DFT results

Q: What does HSE06 hybrid DFT give for a near-interface Si_C defect in SiO<sub>2</sub>/4H-SiC(1-100) (4-fold Si-coordinated site in 4H-SiC, 5.6 Å away from interface 2) (remark: one site in one model; this method missed its lab check)?
A: The fixed-geometry +1 → 0 level above the valence-band edge of 4H-SiC is 0.71 eV, the E(q = 0, geometry of q = +1) − E(q = 0, relaxed geometry) is 0.37 eV, the fixed-geometry 0 → +1 level above the valence-band edge of 4H-SiC is 0.05 eV, the E(q = +1, geometry of q = 0) − E(q = +1, relaxed geometry) is 0.29 eV and the mass-weighted distortion ΔQ (+1/0) is 1.0 amu^½ Å.